First-principles data

Calculations on the gas-phase reaction SePh2 → SePh + Ph with PBE0-D3(BJ) (remark: not checked against measurements) yield a bond dissociation enthalpy at 298 K of 300.1 kJ/mol and a reaction entropy at 298 K and 1 bar of 177 J/(mol K). Calculations on an O atom (bonded to 2 In and 2 Zn; 3.05 Å from the defect) at an O vacancy (charge +2; the missing O was bonded to 1 In and 3 Zn; nearest metals Zn at 1.9 Å, In at 2.6 Å, Zn at 2.7 Å, Zn at 2.7 Å and Zn at 3.1 Å) in indium zinc oxide (amorphous, 1 In per 3 Zn) with r2SCAN (remark: such values missed their lab check; a learned potential made the glass) yield a quadrupole coupling C_Q of ¹⁷O of -2.03 MHz and a field-gradient asymmetry η of 0.62. With ωB97X-D3(BJ), we obtain for the transition state of the gas-phase oxidative addition Pt(acac)2 + NH3 → PtH(acac)2(NH2) (singlet path; acac: acetylacetonate) a N-H distance (breaking bond) of 1.47 Å, a N-H Mayer bond order (breaking bond) of 0.27, a Pt-N distance (forming bond) of 2.01 Å, a Pt-N Mayer bond order (forming bond) of 0.85, a Pt-H distance (forming bond) of 1.58 Å and a Pt-H Mayer bond order (forming bond) of 0.70. With PBEsol + Boltzmann transport with a constant relaxation time, we obtain for La₂CuGe₆ (Amm2) (at the r2SCAN equilibrium geometry, lattice constants ordered b < a < c) (remark: the same calculation in r2SCAN missed its lab check on Hall coefficients for a constant mean free path; so anisotropic that a polycrystal's value can lie far from the mean) an ordinary weak-field Hall coefficient at 295 K (negative if electron-like) (field along a) of 4.73 ×10⁻¹⁰ m³/C, an ordinary weak-field Hall coefficient at 295 K (negative if electron-like) (field along b) of 11.4 ×10⁻¹⁰ m³/C, an ordinary weak-field Hall coefficient at 295 K (negative if electron-like) (field along c) of 1.97 ×10⁻¹⁰ m³/C and an ordinary weak-field Hall coefficient at 295 K (negative if electron-like) (averaged over directions) of 6.02 ×10⁻¹⁰ m³/C. Calculations on the reaction Si-O + H2O → Si-OH + H-O of one molecule with one Si-O bond in organosilicate glass (SiCOH) with 25% of its bridges as Si-CH₂-Si (Si₃₂C₁₆O₄₈H₃₂ model) (attack on Si bonded to 3 O and 1 C, cleaving one 1.63 Å bond to O that bridges 2 Si at 138°, site chosen for low TS energy) with PBE0-D3(BJ) on r²SCAN+rVV10 geometries (remark: barely checked against measurements; the glass is a bond-switching model; probably about 0.2 eV too low, to judge by coupled cluster on molecules; the highest of 2 saddles) yield a transition-state energy (relative to the free gas and the empty glass) of 0.82 eV and an activation barrier (from the molecule's lowest state beside the bond) of 1.32 eV. With transition-state theory on optB88-vdW//r²SCAN+rVV10, we obtain for the reaction C3H9Si* + H2O → C3H10OSi + H* at a full inhibitor layer of (dimethylamino)trimethylsilane (bound by SiMe3(NMe2) + H* → SiC3H9* + C2H7N; 3.0 per nm²) on hydroxylated monoclinic ZrO2(-111), with 4.5 bridging OH per nm² (1.33 nm² cell, gas at 10 Pa) (remark: r2SCAN+rVV10 missed its lab check on layers' densities and losses; a lower path may exist; with estimated vibrations) a log10 of the rate constant of the reaction from the adsorbed state in s⁻¹ (250 °C) of 0.6. With r²SCAN+rVV10, we obtain for CF3 adsorbed on bare Si(100), with buckled dimers (p(2×2)) (coverage 0.85 per nm², intact) (remark: at best metastable, as a reacted form is lower in r2SCAN+rVV10) a shortest bond from adsorbate C to surface Si of 1.94 Å and a largest change in C-F bond length on adsorption of 0.042 Å. Calculations on the phosphorus–chromium neutral-atom pair in isolation (collision treated classically, repulsive wall only, lowest state found, as a function of relative translational energy) with scalar-relativistic PBE0 (remark: not checked against measurements) yield a momentum-transfer cross section (at 100 eV) of 3.05 Å², a momentum-transfer cross section (at 300 eV) of 1.83 Å², a momentum-transfer cross section (at 1000 eV) of 0.864 Å² and a momentum-transfer cross section (at 3000 eV) of 0.388 Å². Calculations on randomly distributed Ni vacancies in nickel monoaluminide (Pm3̄m) (defect-to-lattice-site ratio 11.8:100, corresponding to 24% of the nickel positions) with r²SCAN on PBEsol geometries yield a density of states at the Fermi level of 0.36 states/(eV atom). Calculations on the etch step (*O)3Hf(OH) + HF(g) + H2O(g) → (*O)3HfF + H2O(g) + H2O(g) (HF replacing OH, with H2O as the proton's relay; Hf in place of the reacting Si atom) on hydroxylated (101) face of α-cristobalite (SiO₂) bearing 4.9 Q³ silanols per nm² (1.63 nm² surface cell) with HSE06-D3(BJ)//r²SCAN+rVV10 (remark: r2SCAN+rVV10 missed its lab check on barriers; a barrierless path may exist; the saddle may be that of another motion) yield an activation barrier (from an intermediate) of 0.60 eV, a transition-state energy (relative to the separated reactants) of -1.49 eV, a reverse barrier (from an intermediate) of 0.77 eV and an overall barrier (largest rise from any state to a later one, desorption included) of 1.61 eV. Calculations on an ordered monolayer of the thiol C4H10S (R-SH → RS* + ½ H2, R = butyl) on unmodified copper (111) (Γ = 3.64 molecules nm⁻², 1/cell) with BEEF-vdW on rev-vdW-DF2 geometries (remark: this kind of calculation missed its lab check; without the metal adatoms that real thiolates bind; such changes were mostly too negative) yield a change in work function on coating of -0.87 eV. Calculations on an ordered monolayer of the thiol C10H5F17S (R-SH → RS* + ½ H2, R = 1H,1H,2H,2H-perfluorodecyl) on bare W(110) (3.54 molecules per nm², 1 per cell) with optB88-vdW on rev-vdW-DF2 geometries (remark: not checked against measurements; noisy by about 0.05 eV) yield a work function of the uncoated surface of 5.06 eV. Calculations on an O atom (bonded to 1 In, 1 Ga and 2 Zn; 2.10 Å from the defect) at an O vacancy holding one H (charge +1; as H on metal; the missing O was bonded to 3 Ga and 1 Zn; nearest metals Ga at 2.1 Å, Zn at 2.2 Å, Ga at 2.4 Å, Ga at 2.5 Å and Ga at 3.1 Å) in amorphous InGaZnO₄ with a low mass density of 5.53 g cm⁻³ with r2SCAN (remark: such values missed their lab check; a learned potential made the glass; the structure isn't a minimum in HSE06) yield a quadrupole coupling C_Q of ¹⁷O of -1.94 MHz and a field-gradient asymmetry η of 0.43. With r²SCAN+rVV10, we obtain for the reaction Mo(NtBu)2(NMe2)2 → C12H29MoN4* + H* (by C-H scission, with the H going to the surface's N; Mo(NtBu)2(NMe2)2 = bis(tert-butylimido)bis(dimethylamido)molybdenum) on clean (100) surface of TiN (1.78 nm² supercell) (remark: this method missed its lab check on barriers; other bonds change too) an activation barrier (from the adsorbed state) of 1.92 eV and a transition-state energy (relative to the separated reactants) of -2.46 eV. With B2GP-PLYP-D3(BJ)//ωB97X-D3(BJ), we obtain for the gas-phase ion-pair formation e⁻ + GaMe(vinyl) → GaMe⁺ + C2H3⁻ + e⁻ (remark: not checked against measurements) a thermochemical threshold energy at 0 K of 8.96 eV. With r2SCAN, we obtain for Te-doped Si (Fd-3m, 7.7×10²⁰ cm⁻³, 1.56 at.% substitutional Te) (periodic dopants in charge state q = 0, undoped lattice parameters from r2SCAN, w/o SOC) (remark: not checked against measurements) a Fermi level above the conduction band edge (undoped host with as many electrons in jellium) of 0.349 eV. With r²SCAN+rVV10, we obtain for wurtzite GaN with Mg on 4.17% of the cation sites and Sn on 4.17% of the cation sites (stress-free, one quasi-random Ga44Mg2Sn2N48 cell, single domain) (remark: not checked against measurements) a piezoelectric constant e33 of 0.87 C/m², a piezoelectric constant e31 of -0.46 C/m², a piezoelectric constant e15 of -0.33 C/m² and a piezoelectric constant e31,f of a clamped film of -0.68 C/m². With r²SCAN with HSE06 band edges, we obtain for the Bi_Zr defect in ordered Hf₀.₅Zr₀.₅O₂ (Cmmm) (remark: this method missed its lab check on levels) a zero phonon line (electron capture at charge +1) of 3.23 eV, a relaxation energy (electron capture at charge +1) of 1.15 eV, a mean phonon energy (electron capture at charge +1) of 80 meV, a lower bound on the Huang Rhys factor (electron capture at charge +1) of 14.5, a classical barrier to nonradiative capture (electron capture at charge +1) of 0.94 eV and an emission width at 300 K (electron capture at charge +1) of 0.75 eV. With PBE0-D3(BJ)//ωB97X-D3(BJ), we obtain for the gas-phase dissociation CNMe → CH2NC + H (parent molecule: methyl isocyanide) (remark: not checked against measurements) a bond dissociation energy at 0 K of 3.85 eV. Calculations on the As vacancy at the antiphase boundary on (110) in indium arsenide (F4̄3m) (translated along the interface relative to the ideal geometry, total charge +1) with HSE06 on r²SCAN geometries (remark: not checked against measurements; the reference site may not be converged) yield a segregation energy (on the site nearest the fault plane, negative if bound) of -0.727 eV. Calculations on the Σ29 (423)[11-2] symmetric tilt grain boundary in bcc Ta with RPBE (remark: not checked against measurements) yield a work of separation of 3.80 J/m². With LAK on r²SCAN geometries, we obtain for an In atom (bonded to 6 O; 3.90 Å from the defect) at interstitial H (charge -1; as H on metal; nearest metals In at 1.7 Å, In at 2.1 Å, In at 3.1 Å, Ga at 3.2 Å and Ga at 3.4 Å) in In-Ga-Zn oxide (amorphous, 4:1:1 metal atomic ratio) (remark: such values missed their lab check, which had only other elements; a learned potential made the glass; usually not the lowest form at this charge; the sign means little, as η is near 1) a quadrupole coupling C_Q of ¹¹⁵In of 189 MHz. With r²SCAN on r²SCAN+rVV10 geometries, we obtain for a vacuum-separated HfO₂ (111) slab containing 5 cation planes and constructed from the cubic structure (space group Fm-3m) (at +1.5% biaxial strain, bare, held to its symmetry) (remark: not checked against measurements; keeps its phase only while its symmetry is held) a surface energy (mean of both faces, relative to the equally strained crystal) of 1.23 J/m², an energy relative to the bulk monoclinic (P21/c) phase without strain of 592.3 meV per cation and a magnitude of the difference between its faces' vacuum levels of 0.00 eV. Calculations on tetragonal (P42/nmc) HfO2 with Mg on 6.25% of the cation sites and compensating vacancies on 3.12% of the O sites (clamped to the polar phase's (111) plane at +2% biaxial strain, in its own lowest orientation, one quasi-random Hf30Mg2O62 cell) with r²SCAN+rVV10 (remark: not checked against measurements; the tetragonal cell is distorted, and is tetragonal only on average) yield a shortest edge of the pseudocubic cell of 5.076 Å, a middle edge of the pseudocubic cell of 5.082 Å and a longest edge of the pseudocubic cell of 5.168 Å. Calculations on an O atom (neighbours Ga at 1.82 Å (which has 4 O), In at 2.18 Å (6 O), In at 2.21 Å (6 O); 2.76 Å from the defect) at an O vacancy (charge 0; the missing O was bonded to 2 In and 1 Zn; nearest metals In at 1.4 Å, In at 2.1 Å, Zn at 2.2 Å, In at 3.2 Å and Zn at 3.3 Å) in In-Ga-Zn oxide (amorphous, 5:1:3 metal atomic ratio) with HSE06 ΔSCF on r²SCAN geometries (remark: not checked against measurements; a learned potential made the glass) yield a core-level O 1s binding-energy shift (relative to its element's mean in the defect-free film) of 0.21 eV. With rev-vdW-DF2, we obtain for SiH₃ adsorbed on the Cp-precovered, Ni/Si-terminated NiSi(111) surface (1.3 Cp/nm²) (surface cell area 1.54 nm²) a shortest bond from adsorbate Si to surface Si of 2.36 Å and a Si-H bond length within the adsorbate of 1.50 Å. With PBEsol, we obtain for Ce-alloyed polar Pca2₁ Hf₀.₂₅Zr₀.₇₅O₂ with Ce on 3.12% of cation sites (stress-free cell, one SQS of composition Zr₂₄Hf₇CeO₆₄, uniform +P to -P reversal, polar ↔ spacer layers) (remark: the same calculation in r2SCAN+rVV10 missed its lab check; another path to the same state is lower; real films switch at far lower fields) an intrinsic coercive field from the path's steepest slope (forward) of 15.9 MV/cm and an intrinsic coercive field from the path's steepest slope (backward) of 15.8 MV/cm. With transition-state theory on ωB97M(2)//PBE0-D3(BJ), we obtain for the gas-phase reaction TiEt(OMe)3 → TiH(OMe)3 + C2H4 (remark: not checked against measurements) a log10 of the high-pressure rate constant in s⁻¹ (200 °C) of -5.0, a log10 of the high-pressure rate constant in s⁻¹ (300 °C) of -1.9 and a log10 of the high-pressure rate constant in s⁻¹ (400 °C) of 0.4. Calculations on the gas-phase electron-impact dissociative ionization TaO(OH)₃ + e⁻ → OH⁺ + TaO(OH)₂ + 2e⁻ with CCSD(T)//ωB97X-D3(BJ) (remark: not checked against measurements) yield a thermochemical threshold energy at 0 K of 18.41 eV. Calculations on the niobium–palladium neutral-atom pair in isolation (lowest electronic state found, classical scattering, repulsive part of the potential, Pd projectile on a stationary Nb target, lab-frame energy) with scalar-relativistic r²SCAN (remark: not checked against measurements) yield a nuclear stopping cross section (at 215 eV) of 488 eV Å², a nuclear stopping cross section (at 644 eV) of 972 eV Å², a nuclear stopping cross section (at 2145 eV) of 1900 eV Å² and a nuclear stopping cross section (at 6436 eV) of 3060 eV Å². Calculations on SiCl₂CH₂CHCH₂(a) → SiClCH₂CHCH₂(a) + Cl(a) on the Si-terminated (111) face of NiSi₂ with r²SCAN+rVV10//rev-vdW-DF2 (remark: the same calculation in rev-vdW-DF2 missed its lab check) yield an activation barrier from the adsorbed reactant of 0.71 eV. Calculations on perovskite SrTiO3 ((001) film at +2% biaxial strain, space group Ima2, pseudocubic axes a ≤ b) with LDA (remark: not checked against measurements; omits the quantum motion that keeps real SrTiO3 non-polar) yield a mean polar displacement of Ti along a of 0.103 Å, a mean polar displacement of Ti along b of 0.102 Å and a mean polar displacement of Ti along c of 0.000 Å.